Sr6AgCu (P-31c), Pt on the Ag site (PtAg), 1-in-4 replacement; HSEsol; density of states within about 0.4 eV of the Fermi energy 0.727 states/eV per atom
Al5B2P2As5 (R3m), Pb on the Al site (PbAl) (site 2 of 5), 1-in-15 replacement; DFT-PBEsol; substitution energy E_sub 2.39 eV
Sr3Ca15Bi2Te16 (C2/m), intermediate pair; DFT-PBEsol; pair association energy (negative favors association) -0.179 eV
InBi2 (P6/mmm); r²SCAN+rVV10; theoretical Eg 0.00 eV
HfFeRhIn (F-43m), neutral Rh vacancy, 32-atom cell; DFT-r2SCAN (remark: doubtful: the run may have ended in a false, metastable or unconverged electronic or spin state); density of states within about 0.4 eV of the Fermi energy 0.828 states/eV per atom; spin polarization near EF -32.20 %; total magnetic moment per cell 9.304 Bohr magnetons; maximum local spin moment 2.096 Bohr magnetons
SrAg3Ga2 (P6/mmm), neutral missing Sr atom (VSr), 36 atoms per supercell; DFT-PBEsol; density of states within about 0.4 eV of the Fermi energy 0.424 states/eV per atom
TiCo8 (I4/mmm), neutral missing Co atom (VCo) (next to 10 Co and 2 Ti), 27 atoms per supercell; DFT-r2SCAN (remark: doubtful); density of states within about 0.4 eV of the Fermi energy 0.729 states/eV per atom; spin polarization near EF -62.97 %; total magnetic moment per cell 35.58 Bohr magnetons; maximum local spin moment 1.831 Bohr magnetons
Sc3Pt2Zn9 (C2/m), neutral missing Zn atom (VZn) (8-fold site), 28 atoms per supercell; BEEF-vdW; density of states within about 0.4 eV of the Fermi energy 0.565 states/eV per atom